When orthorhombic perovskite potassium cadmium fluoride is calculated with r²SCAN+SOC, the valence-band spin splitting is 0.00 meV, the VB spin-splitting coefficient α is 0.00 eV Å, the CB spin splitting is 0.00 meV and the k-linear conduction-band spin-splitting coefficient is 0.00 eV Å. We ran r²SCAN+SOC on Ag4GeO5 (space group I4) and found that its valence-band spin splitting is 41 meV, its CB spin splitting is 0.00 meV and its k-linear conduction-band spin-splitting coefficient is 0.14 eV Å. When KP3O8 (space group P-3) is calculated with r²SCAN+SOC, the valence-band spin splitting is 0.00 meV, the VB spin-splitting coefficient α is 0.00 eV Å, the CB spin splitting is 0.00 meV and the k-linear conduction-band spin-splitting coefficient is 0.00 eV Å. When ScTlRb2Br6 (space group R-3) is calculated with r²SCAN+SOC, the valence-band spin splitting is 0.00 meV, the VB spin-splitting coefficient α is 0.00 eV Å, the conduction-band split-off energy is 0.14 eV, the CB spin splitting is 0.00 meV and the k-linear conduction-band spin-splitting coefficient is 0.00 eV Å. We ran r²SCAN+SOC on TaLaBa2O6 (space group P21/c) and found that its valence-band spin splitting is 0.00 meV, its VB spin-splitting coefficient α is 0.00 eV Å, its CB spin splitting is 0.00 meV and its k-linear conduction-band spin-splitting coefficient is 0.00 eV Å. We ran r²SCAN+SOC on ThRb2F6 (space group P-62m) and found that its valence-band spin splitting is 34 meV and its CB spin splitting is 0.00 meV. When BiPb2NaBr8 (space group P2/m) is calculated with r²SCAN+SOC, the valence-band spin splitting is 0.00 meV, the VB spin-splitting coefficient α is 0.00 eV Å, the CB spin splitting is 0.00 meV and the k-linear conduction-band spin-splitting coefficient is 0.00 eV Å. We ran r²SCAN+SOC on zinc silicate-V and found that its valence-band spin splitting is 0.00 meV, its VB spin-splitting coefficient α is 0.00 eV Å, its CB spin splitting is 0.00 meV and its k-linear conduction-band spin-splitting coefficient is 0.00 eV Å.